Calculated properties

Crystal & Space group & System & Theory & Result \\
\hline
Pb$_{2}$Cd$_{2}$S$_{3}$Te & R3m & - & r2SCAN & mean electron mass 0.75 electron masses \\
GaAl$_{2}$P$_{2}$As & I-4m2 & ε$_{biax}$ = +3% in the (001) plane & HSE06 & theoretical band gap 1.90 eV \\